Calculated properties

## Zn₂Hg₂SeTe₃ (P3m1, no. 156)
PBEsol results
atomic volume: 29.8 Å3/atom

## IrPt₂Ag (Pmmm, no. 47)
vdW-DF-cx results
atomic volume: 15.3 Å3/atom

## RhAl₆Ge₂ (P6̄2m, no. 189)
PET-OMAD-S (machine-learned potential) results
atomic volume: 16.4 Å3/atom

## strontium nitride (P3̄m1, no. 164)
r2SCAN results
atomic volume: 25.3 Å3/atom

## Rb₂MgSiTe₄ (I4̄2m, no. 121)
HSE06 results
atomic volume: 35.8 Å3/atom

## PdGeTe₄ (P2/m, no. 10)
vdW-DF-cx results
atomic volume: 26.8 Å3/atom

## Ca₂IrPtZn (Cm, no. 8)
r2SCAN results
atomic volume: 20.5 Å3/atom

## Ga₇P₅As₂ (R3m, no. 160)
PBEsol results
atomic volume: 20.8 Å3/atom

## CaAg2SiS4 (I222)
HISS results
atomic volume: 21.3 Å3/atom

## TiSi₂O₆ (P3̄1m, no. 162)
MACE-MPA-0 (machine-learned potential) results
atomic volume: 8.8 Å3/atom

## Sr₄O₂I₃Br (Cm, no. 8)
PBEsol results
atomic volume: 29.7 Å3/atom

## YSnSb₂ (P4/mmm, no. 123)
LDA results
atomic volume: 28.3 Å3/atom

## HfNbSi (Ima2, no. 46)
r2SCAN results
atomic volume: 17.3 Å3/atom

## RuPt₂Al₄ (R3̄m, no. 166), under uniaxial strain of -2% in the [0001] direction
r2SCAN results
atomic volume: 14.9 Å3/atom

## GaAl₂N₃ (Cc, no. 9)
MS1 results
atomic volume: 10.8 Å3/atom

## Al₄PAs₂Sb (I4̄2m, no. 121)
r2SCAN+SOC results
atomic volume: 23.7 Å3/atom